Simulation summary

## In$_{0.0625}$Al$_{0.125}$Ga$_{0.8125}$N/AlN heterojunction, coherently strained to (0001)-oriented AlN
HSE06 + SOC results
conduction-band edge of the second layer above that of the first layer: 1.52 eV
computed band gap of the first layer: 3.21 eV
computed band gap of the second layer: 5.64 eV

## Si/Ge heterojunction, coherently strained to (001)-oriented Si$_{0.9375}$Sn$_{0.0625}$
HSE06 + SOC results
conduction-band edge of the second layer above that of the first layer: 0.588 eV
valence-band edge of the first layer above that of the second layer: -0.890 eV
computed band gap of the first layer: 0.918 eV
computed band gap of the second layer: 0.616 eV
experimental value: the interface of Si with Ge: conduction band offset 0.222 eV (in size, 298 K, n-Ge on p-Si heterojunction, capacitance-voltage), valence band offset 0.83 eV (in size, film, Ge pseudomorphically strained on Si, X-ray photoelectron spectroscopy)

## GaAs0.0625Sb0.9375/Al0.75Ga0.25Sb on GaSb(001)
HSE06 + SOC results
conduction-band edge of the second layer above that of the first layer: 0.530 eV
valence-band edge of the first layer above that of the second layer: 0.320 eV
computed band gap of the first layer: 0.500 eV
computed band gap of the second layer: 1.35 eV

## SiGe (Ge fraction 0.75)/Si heterojunction, coherently strained to (001)-oriented Si$_{0.75}$Ge$_{0.25}$
HSE06 + SOC results
conduction-band edge of the second layer above that of the first layer: -0.428 eV
valence-band edge of the first layer above that of the second layer: 0.661 eV
computed band gap of the first layer: 0.728 eV
computed band gap of the second layer: 0.961 eV

## In$_{0.25}$Al$_{0.3125}$Ga$_{0.4375}$N/AlN heterojunction, coherently strained to (0001)-oriented Al$_{0.3125}$Ga$_{0.6875}$N
HSE06 + SOC results
conduction-band edge of the second layer above that of the first layer: 1.75 eV
computed band gap of the first layer: 2.90 eV
computed band gap of the second layer: 5.25 eV

## In$_{0.3125}$Ga$_{0.6875}$As$_{0.75}$Sb$_{0.25}$/In$_{0.25}$Al$_{0.75}$As$_{0.375}$Sb$_{0.625}$ heterojunction, coherently strained to (001)-oriented InP
HSE06 + SOC results
conduction-band edge of the second layer above that of the first layer: 0.830 eV
valence-band edge of the first layer above that of the second layer: -0.0549 eV
computed band gap of the first layer: 0.495 eV
computed band gap of the second layer: 1.27 eV

## CdSe/ZnTe on InP(110)
HSE06 + SOC results
conduction-band edge of the second layer above that of the first layer: 1.53 eV
valence-band edge of the first layer above that of the second layer: -0.852 eV
computed band gap of the first layer: 1.30 eV
computed band gap of the second layer: 1.97 eV
experimental value: the interface of ZnTe with CdSe: conduction band offset 1.35 eV (ZnTe's edge is the higher, film), valence band offset 0.7 eV (ZnTe's edge is the higher, derived from conduction offset and gaps)

## ZnMgSe (Zn fraction 0.9375)/Zn$_{0.3125}$Cd$_{0.4375}$Mg$_{0.25}$S heterojunction, coherently strained to (001)-oriented GaAs
HSE06 + SOC results
conduction-band edge of the second layer above that of the first layer: -0.268 eV
valence-band edge of the first layer above that of the second layer: 0.809 eV
computed band gap of the first layer: 2.37 eV
computed band gap of the second layer: 2.91 eV

## InGaAs (In fraction 0.375)/In$_{0.3125}$Al$_{0.6875}$As$_{0.625}$P$_{0.375}$ heterojunction, coherently strained to (001)-oriented In$_{0.125}$Ga$_{0.875}$As
HSE06 + SOC results
conduction-band edge of the second layer above that of the first layer: 0.594 eV
valence-band edge of the first layer above that of the second layer: 0.585 eV
computed band gap of the first layer: 0.792 eV
computed band gap of the second layer: 1.97 eV

## In$_{0.5}$Al$_{0.125}$Ga$_{0.375}$As/InAlP (In fraction 0.625) heterojunction, coherently strained to (001)-oriented InP
HSE06 + SOC results
conduction-band edge of the second layer above that of the first layer: 0.682 eV
valence-band edge of the first layer above that of the second layer: 0.431 eV
computed band gap of the first layer: 0.825 eV
computed band gap of the second layer: 1.94 eV

## SrGeO3/SrTiO3 on CaTiO3(001)
a dielectric-dependent hybrid + SOC results
remark: this method failed a lab check: barrier for electrons
conduction-band edge of the second layer above that of the first layer: 1.26 eV

## In0.75Ga0.25As/In0.5625Al0.4375P on InP(001)
HSE06 + SOC results
conduction-band edge of the second layer above that of the first layer: 0.815 eV
valence-band edge of the first layer above that of the second layer: 0.575 eV
computed band gap of the first layer: 0.448 eV
computed band gap of the second layer: 1.84 eV

## Zn0.5Cd0.5Se/Cd0.3125Mg0.6875S0.4375Se0.5625 on Zn0.625Cd0.375Se(001)
HSE06 + SOC results
conduction-band edge of the second layer above that of the first layer: 0.495 eV
valence-band edge of the first layer above that of the second layer: 0.728 eV
computed band gap of the first layer: 1.74 eV
computed band gap of the second layer: 2.97 eV

## InAs/AlAs0.5Sb0.5 on InAs(001)
HSE06 + SOC results
conduction-band edge of the second layer above that of the first layer: 1.07 eV
valence-band edge of the first layer above that of the second layer: -0.0134 eV
computed band gap of the first layer: 0.300 eV
computed band gap of the second layer: 1.35 eV

## In0.1875Ga0.8125As0.625Sb0.375/GaAs0.4375Sb0.5625 on InP(001)
HSE06 + SOC results
conduction-band edge of the second layer above that of the first layer: 0.224 eV
valence-band edge of the first layer above that of the second layer: -0.0834 eV
computed band gap of the first layer: 0.552 eV
computed band gap of the second layer: 0.693 eV

## GaAsSb (Sb fraction 0.6875)/In$_{0.1875}$Al$_{0.6875}$Ga$_{0.125}$As heterojunction, coherently strained to (001)-oriented In$_{0.232}$Ga$_{0.768}$As
HSE06 + SOC results
conduction-band edge of the second layer above that of the first layer: 0.0615 eV
valence-band edge of the first layer above that of the second layer: 1.13 eV
computed band gap of the first layer: 0.731 eV
computed band gap of the second layer: 1.93 eV

## Zn0.375Cd0.625Se/Hg0.1875Zn0.1875Cd0.1875Mg0.4375S0.1875Se0.8125 on InP(001)
HSE06 + SOC results
conduction-band edge of the second layer above that of the first layer: 0.112 eV
valence-band edge of the first layer above that of the second layer: 0.287 eV
computed band gap of the first layer: 1.62 eV
computed band gap of the second layer: 2.02 eV

## HgZnTe (Hg fraction 0.6875)/Cd$_{0.875}$Mg$_{0.125}$Se$_{0.375}$Te$_{0.625}$ heterojunction, coherently strained to (001)-oriented CdTe
HSE06 + SOC results
conduction-band edge of the second layer above that of the first layer: 0.538 eV
valence-band edge of the first layer above that of the second layer: 0.519 eV
computed band gap of the first layer: 0.176 eV
computed band gap of the second layer: 1.23 eV

## InGaAs (In fraction 0.3125)/InP heterojunction, coherently strained to (001)-oriented In$_{0.25}$Ga$_{0.75}$As
HSE06 + SOC results
conduction-band edge of the second layer above that of the first layer: 0.203 eV
valence-band edge of the first layer above that of the second layer: 0.400 eV
computed band gap of the first layer: 0.809 eV
computed band gap of the second layer: 1.41 eV

## In0.6875Al0.3125P/Zn0.4375Cd0.5625S on Ge(110)
HSE06 + SOC results
remark: this method failed a lab check: barrier for electrons
conduction-band edge of the second layer above that of the first layer: -0.503 eV

## GaAsSb (Sb fraction 0.5)/InAlAs (In fraction 0.5625) heterojunction, coherently strained to (001)-oriented InP
HSE06 + SOC results
conduction-band edge of the second layer above that of the first layer: -0.0621 eV
valence-band edge of the first layer above that of the second layer: 0.614 eV
computed band gap of the first layer: 0.741 eV
computed band gap of the second layer: 1.29 eV

## InGaAs (In fraction 0.5625)/AlAsSb (Sb fraction 0.5625) heterojunction, coherently strained to (001)-oriented InP
HSE06 + SOC results
conduction-band edge of the second layer above that of the first layer: 0.909 eV
valence-band edge of the first layer above that of the second layer: -0.0300 eV
computed band gap of the first layer: 0.601 eV
computed band gap of the second layer: 1.48 eV

## GaN/InGaN (In fraction 0.25) heterojunction, coherently strained to (0001)-oriented GaN
HSE06 + SOC results
conduction-band edge of the second layer above that of the first layer: -0.660 eV
computed band gap of the first layer: 3.22 eV
computed band gap of the second layer: 2.30 eV

## InGaAs (In fraction 0.875)/AlGaSb (Al fraction 0.25) heterojunction, coherently strained to (001)-oriented GaSb
HSE06 + SOC results
conduction-band edge of the second layer above that of the first layer: 1.09 eV
valence-band edge of the first layer above that of the second layer: -0.424 eV
computed band gap of the first layer: 0.218 eV
computed band gap of the second layer: 0.880 eV

## SiSn (Sn fraction 0.09375)/Si heterojunction, coherently strained to (001)-oriented Si$_{0.5}$Ge$_{0.5}$
HSE06 + SOC results
conduction-band edge of the second layer above that of the first layer: -0.194 eV
valence-band edge of the first layer above that of the second layer: 0.147 eV
computed band gap of the first layer: 0.839 eV
computed band gap of the second layer: 0.793 eV

## β-(In$_{0.125}$Ga$_{0.875}$)$_2$O$_3$/β-(Al$_{0.625}$Ga$_{0.375}$)$_2$O$_3$ heterojunction, coherently strained to ($\bar{2}$01)-oriented β-Al$_{0.25}$Ga$_{1.75}$O$_3$
a dielectric-dependent hybrid + SOC results
conduction-band edge of the second layer above that of the first layer: 1.08 eV
computed band gap of the first layer: 4.90 eV
computed band gap of the second layer: 6.44 eV

## InGaAs (In fraction 0.1875)/GaAs heterojunction, coherently strained to (001)-oriented GaAs
HSE06 + SOC results
conduction-band edge of the second layer above that of the first layer: 0.193 eV
valence-band edge of the first layer above that of the second layer: 0.0769 eV
computed band gap of the first layer: 1.03 eV
computed band gap of the second layer: 1.30 eV

## In0.5Ga0.5As/In0.9375Ga0.0625As0.5P0.5 on InP(001)
HSE06 + SOC results
conduction-band edge of the second layer above that of the first layer: 0.0610 eV
valence-band edge of the first layer above that of the second layer: 0.142 eV
computed band gap of the first layer: 0.652 eV
computed band gap of the second layer: 0.854 eV

## InGaAs (In fraction 0.8125)/In$_{0.5}$Ga$_{0.5}$As$_{0.875}$P$_{0.125}$ heterojunction, coherently strained to (001)-oriented InP
HSE06 + SOC results
conduction-band edge of the second layer above that of the first layer: 0.209 eV
valence-band edge of the first layer above that of the second layer: 0.117 eV
computed band gap of the first layer: 0.421 eV
computed band gap of the second layer: 0.747 eV

## MgTe/ZnMgTe (Zn fraction 0.25) heterojunction, coherently strained to (001)-oriented CdTe
HSE06 + SOC results
conduction-band edge of the second layer above that of the first layer: -0.216 eV
valence-band edge of the first layer above that of the second layer: -0.248 eV
computed band gap of the first layer: 2.93 eV
computed band gap of the second layer: 2.47 eV

## AgNbO$_3$/SrZr$_{0.75}$Hf$_{0.25}$O$_3$ heterojunction, coherently strained to (001)-oriented NdScO$_3$
a dielectric-dependent hybrid + SOC results
remark: this method failed a lab check: barrier for electrons
conduction-band edge of the second layer above that of the first layer: 2.42 eV

## AlGaN (Al fraction 0.125)/InGaN (In fraction 0.25) heterojunction, coherently strained to (0001)-oriented In$_{0.125}$Ga$_{0.875}$N
HSE06 + SOC results
conduction-band edge of the second layer above that of the first layer: -0.721 eV
computed band gap of the first layer: 3.25 eV
computed band gap of the second layer: 2.29 eV